We ran RPBE//r²SCAN+rVV10 on the reaction AsH2C(CH3)3(g) → AsHC(CH3)3* + H* (dissociative adsorption) at the two atoms of one dimer (bare As and bare As) on clean GaAs(001)-(2×4)β2 (top-dimer site, 2.55 nm² simulation cell) (remark: not checked against measurements) and found that its reaction energy (from the separated reactants to the product) is 1.57 eV and its reaction energy (from the separated reactants to the product, at the best site found) is 0.25 eV. We ran LAK on r²SCAN geometries on an In atom (bonded to 5 O; 3.99 Å from the defect) at interstitial H (charge +1; as a hydroxyl; nearest metals Zn at 2.4 Å, In at 2.5 Å, In at 2.6 Å, In at 2.7 Å and Zn at 2.8 Å) in In-Zn-O in the amorphous phase (In:Zn at. ratio 2:1) (remark: such values missed their lab check, which had only other elements; a learned potential made the glass; the sign means little, as η is near 1) and found that its quadrupole coupling C_Q of ¹¹⁵In is 152 MHz.